We ran r²SCAN with semicore states on the 84 O atoms in In-Ga-Zn oxide (amorphous, 1:3:6 metal atomic ratio) (melt-quench model no. 7, without defects) (remark: such values missed their lab check; a learned potential made the glass) and found that its avg. ¹⁷O QCC magnitude (C_Q, all sites) is 3.85 MHz, its magnitude of the ¹⁷O quadrupole coupling constant C_Q averaged over the 48 atoms with 3 metal nearest neighbors is 4.84 MHz and its magnitude of the ¹⁷O quadrupole coupling constant C_Q averaged over the 35 atoms with 4 metal nearest neighbors is 2.49 MHz.
When the elementary step CH₃N(CH₂)CH₂CH₂N* + * → CH₂N(CH₂)CH₂CH₂N* + H* on Ni₂Al₃(101̄1) with Al termination is calculated with optB88-vdW//rev-vdW-DF2 (remark: the same calculation in rev-vdW-DF2 missed its lab check), the activation barrier relative to the adsorbed reactant is 1.70 eV.
When the etch step (*Si)SiF3 + F2(g) → *SiF + SiF4(g) (F2 breaking the last Si-Si back bond; once the site has reacted with 2 HF) on hydrogen-terminated silicon (110) with one Si-H bond per top-layer atom (1.25 nm² surface cell) is calculated with HSE06-D3(BJ)//r²SCAN+rVV10 (remark: not checked against measurements; may include the relief of strain in an etched pit), the E(separated products) − E(separated reactants) is -8.93 eV.
We ran r2SCAN meta-GGA on an O atom (bonded to 3 Ga; 3.39 Å from the defect) at an O vacancy (charge 0; the missing O was bonded to 4 Ga; nearest metals Ga at 2.0 Å, Ga at 2.1 Å, Ga at 2.3 Å, Ga at 2.3 Å and Ga at 3.1 Å) in Ga₂O₃ in the amorphous state (remark: not checked against measurements; a learned potential made the glass; with the core hole its sign may differ) and found that its initial-state ΔBE(O 1s) vs. the O mean in the defect-free film is -0.53 eV and its initial-state ΔBE(O 1s) vs. the same atom without the defect is -0.27 eV.
When Si diffusion along the Σ5 (210)[001] symmetric tilt grain boundary in fcc Ir is calculated with GGA-PBEsol (remark: the same calculation in r2SCAN missed its lab check), the Q ∥ [001] (incl. any defect formation) is 2.32 eV, the Q ∥ [12̄0] (incl. any defect formation) is 2.79 eV, the change in diffusion activation energy from bulk to boundary (direction of lowest activation energy) is -1.29 eV and the Qgb − Qv + E_seg (minimum over directions, E_seg < 0 for segregation) is -2.57 eV.
When the aqueous cleavage of the Si-N bond of Si(NH2)3-NH2 (a cluster model of silicon nitride) by HCl (3 further explicit waters, etchant at 1 mol/L, its parts already together, direct path with no adduct) is calculated with ωB97M-V/SMD//B3LYP-D4 (remark: this method missed its lab check), the G_rel of the product complex (25 °C, reference: infinitely separated reactants) is -65.6 kJ mol⁻¹.
We ran PBE0-D3(BJ)//ωB97X-D3(BJ) on the gas-phase ion-pair formation e⁻ + Fe(C2Me2)(CO)4 → Fe(CO)4⁻ + MeC≡CMe⁺ + e⁻ (C2Me2: 2-butyne) (remark: not checked against measurements; the double hybrid and the other functionals disagree) and found that its thermodynamic energy threshold E_thr at 0 K is 7.97 eV.
When the reaction N-H* + ZrCp(NMe2)3 → N-Zr(C5H5)(NMe2)2* + HNMe2 (first ligand exchange) on TiN(111) where the next N layer is entirely NH (0.93 nm² surface cell) is calculated with r²SCAN+rVV10 (remark: this method missed its lab check on barriers; a lower path may exist; crowded by its periodic images), the Ea (relative to the adsorbed state) is 1.47 eV, the energy of the transition state above the separated reactants is 0.51 eV and the ΔE‡_rev (adsorbed products) is 0.13 eV.
We ran HSE06 on r²SCAN geometries on an O atom (of a hydroxyl; neighbours Zn at 1.99 Å (which has 4 O), Zn at 2.00 Å (5 O), Zn at 2.07 Å (5 O); H at 1.008 Å; 1.01 Å from the defect) at interstitial H (charge +1; as a hydroxyl; nearest metals Zn at 2.4 Å, Zn at 2.5 Å, Zn at 2.5 Å, Zn at 2.6 Å and Zn at 2.8 Å) in amorphous Ga-Zn oxide (Ga:Zn = 1:5) (remark: such values missed their lab check; a learned potential made the glass; includes a lasting rearrangement of the glass) and found that its C_Q (e²qQ/h) of ¹⁷O is -3.91 MHz and its EFG asymmetry parameter η is 0.35.
When the recoil ejection of MoF from the surface of initially bare Mo(100), then modified (added F: 5.1 per nm²) (kick along the outward normal to the group MoF as a whole with ligands that it shared with its neighbours, which has 9 Mo-Mo and 1 F-Mo bonds to the surface and whose Mo lies 1.48 Å below the highest atom, 0.79 nm² cell at 0 K) is calculated with r²SCAN molecular dynamics (remark: this method missed its lab check on differences between elements' cohesive energies; r2SCAN probably overstates the slab's magnetism; the threshold for a recoil of one of its atoms alone could be quite different), the minimum recoil energy for ejection is 7.14 eV and the threshold recoil energy normalized to the frozen-atom removal energy is 1.01.
We ran LAK on r²SCAN geometries on an In atom (bonded to 6 O; 3.63 Å from the defect) at an O vacancy with one H 3.0 Å away (charge -1; as H on metal; the missing O was bonded to 1 Ga and 2 Zn; the metals nearest to the vacant site are Ga at 1.6 Å, Zn at 1.7 Å, Zn at 2.0 Å, Zn at 3.0 Å and Zn at 3.2 Å) in In-Ga-Zn oxide (amorphous, 5:1:3 metal atomic ratio) (remark: such values missed their lab check, which had only other elements; a learned potential made the glass; it may ionize in a larger cell; metals trap two of the electrons, and in HSE06 such forms are almost never as stable as charge +1; the sign means little, as η is near 1) and found that its nuclear quadrupole interaction constant C_Q(¹¹⁵In) is 237 MHz.
When one HF molecule in GeS₂ in the amorphous state (site of lowest insertion energy in one supercell, nearest atom of the unperturbed glass 2.86 Å from its center, tightest contact H–S 2.09 Å) is calculated with PBE0-D3(BJ) on r²SCAN+rVV10 geometries (remark: not checked against measurements; a learned potential made the glass), the solution energy E_sol (gas-phase reference, negative = bound) is -0.41 eV.
When Fe diffusion via vacancies in WSi₂ in I4/mmm (W-substitutional, in a pair with V_W, rich limits at Δμi = 0 or zero vacancy formation energy, whichever is reached first, without other compounds) is calculated with PBEsol on r²SCAN geometries (remark: the same calculation in r2SCAN missed its lab check; may not be converged with the cell's size; an upper bound; diffusion in real samples may be far faster), the diffusion activation energy at the equilibrium vacancy concentration under W-rich conditions is 9.78 eV and the diffusion activation energy at the equilibrium vacancy concentration under Si-rich conditions is 8.44 eV.
We ran HISS on a V_N–O pair near the SiO₂/GaN heterointerface on the polar faces (5.9 Å into the GaN from its (0001̄) nitrogen-face interface with SiO₂ (interface 2)) (remark: one site in one model; shallow levels aren't counted) and found that its defect charge q stable over the whole GaN bandgap is 1 e.
When an H atom (neighbours Ga at 1.66 Å (which has 4 O), In at 2.17 Å (4 O); nearest O at 2.38 and 2.51 Å) at an O vacancy with one H 2.2 Å away (charge 0; as H on metal; the missing O was bonded to 2 Ga and 1 Zn; the metals nearest to the vacant site are Ga at 1.9 Å, Zn at 2.5 Å, Ga at 2.7 Å, Zn at 3.1 Å and Zn at 3.2 Å) in In-Ga-Zn oxide (amorphous, 1:1:2 metal atomic ratio) is calculated with r2SCAN meta-GGA (remark: not checked against measurements; a learned potential made the glass; this form is never the stable one in HSE06), the isotropic hyperfine coupling a_iso(¹H) is 17.4 MHz, the smallest-magnitude principal value of the ¹H hyperfine tensor is 15.6 MHz, the principal hyperfine parameter Aii of ¹H (second largest in magnitude) is 15.7 MHz and the principal value of A(¹H) with the largest magnitude is 21.0 MHz.
We ran ωB97X-D3(BJ) on the product complex of the gas-phase abstraction Cu(hfac)(cod) + OH → Cu(cyclo[CH2CH2CHCHCH2CHCHCH])(hfac) + H2O (doublet; cod: 1,5-cyclooctadiene, hfac: hexafluoroacetylacetonate) and found that its ΔS with respect to the free reactants at 298 K and 1 bar is -117.1 J/(mol K), its Hirshfeld fragment charge (first reactant) is 0.17 e and its fragment spin population of reactant 1 is 1.00.
When Sb-substituted 2H-MoSe₂ (P63/mmc, 6.25% of the Se sublattice, 2.0×10²¹ dopants/cm³) (periodically doped bulk layered solid, neutral dopants, cell held at the pristine r2SCAN+rVV10 size and shape, no spin-orbit interaction) is calculated with HSE06 on r²SCAN+rVV10 geometries (remark: not checked against measurements), the number of delocalised holes introduced per dopant is 1 and the computed bandgap of the undoped material is 1.388 eV.
We ran r²SCAN+rVV10 on a neutral Be atom on In's site in clean InN(101̄0) surface (1.61 nm² surface cell) and found that its Bader charge of Be in the top atomic layer is 1.73 e, its Bader charge of the Be atom in the second atomic layer is 1.74 e, its Bader charge of the Be atom in the third atomic layer is 1.74 e, its Bader charge of the Be atom in the fourth atomic layer is 1.74 e and its q(Be) from Bader partitioning, layer 6 is 1.74 e.
When vanadium incorporated on the Al sublattice in α-Al₂O₃ (charge -1, spin 3/2, about C3 symmetry, nucleus: V with 6 O at 2.03 to 2.08 Å, part of the defect and with the most spin) is calculated with HSE06 hybrid DFT (remark: transition-metal guests' couplings missed their lab check; the orbital term is left out, and may be large), the ⁵¹V principal hyperfine parameter Aii closest to zero is -129 MHz, the principal ⁵¹V hyperfine coupling constant of intermediate magnitude is -132 MHz, the A(⁵¹V) principal value (largest in magnitude) is -132 MHz and the isotropic hyperfine coupling of vanadium-51 due to core polarisation is -224 MHz.
We ran GGA-PBEsol on the band of the torsion of CH3 bonded to N (mixed with the skeletal bend at Hf bonded to three N and O; 3 modes per cell) at the reacting site after the step O-H* + Hf(NMe2)4 → O-Hf(NMe2)3* + HNMe2 on OH/NH-terminated β-Si₃N₄(0001) (6.0 OH nm⁻², 6.0 NH nm⁻²) (cell area 1.5 nm²) (remark: not checked against measurements; the product may have lower forms; less sure, as it couples to atoms that were held) and found that its integrated IR absorption intensity per cell, polarised along the surface normal is 18 km/mol.
We ran optB86b-vdW on r²SCAN geometries on Ga diffusion via vacancies in WC in P6̄m2 (occupying the C lattice site, associated with a missing C atom) (remark: the same calculation in r2SCAN missed its lab check) and found that its diffusion activation energy at constant vacancy concentration is 2.82 eV.
We ran HSE06+rVV10 on r²SCAN+rVV10 geometries on one Sr atom on free-standing monolayer 1T-PtSe2 with one Pt vacancy (remark: not checked against measurements; the atom pulls one of the sheet's from its place; a trap on the path costs more to leave; from below, a trap on the path costs more to leave; leaving the opening costs more) and found that its Eb(top→bottom) through the sheet, referenced to the landing site is 1.33 eV and its out-of-plane diffusion barrier across the sheet from the bottom side, from the landing site is 0.98 eV.
When an O atom (of a hydroxyl; neighbours Ga at 1.86 Å (which has 4 O), Ga at 1.88 Å (5 O); H at 0.994 Å; 0.99 Å from the defect) at interstitial H (charge +1; as a hydroxyl; nearest metals Ga at 2.5 Å, Ga at 2.6 Å, Ga at 2.8 Å, Ga at 2.9 Å and In at 3.1 Å) in amorphous In-Ga-O with In:Ga = 1:2 is calculated with HSE06 on r²SCAN geometries (remark: such values missed their lab check; a learned potential made the glass; includes a lasting rearrangement of the glass), the C_Q (e²qQ/h) of ¹⁷O is 6.75 MHz and the EFG asymmetry parameter η is 0.62.
We ran r²SCAN+rVV10 on the band of the rock of CH3 bonded to N (mixed with the antisymmetric N-C stretch of CH3 bonded to N; the 3rd highest in wavenumber of 3 such; 6 modes per cell) at the reacting site after the step O-H* + Hf(NMe2)4 → O-Hf(NMe2)3* + HNMe2 on AlN(101̄0) with 1 ML OH atop surface Al and 1 ML H atop surface N (one per site) (cell area 0.9 nm²) (remark: noisy force constants; the product may have lower forms) and found that its harmonic wavenumber of the lowest mode in the band is 1078 cm^-1 and its harmonic frequency ω of the band's highest-frequency mode is 1101 cm^-1.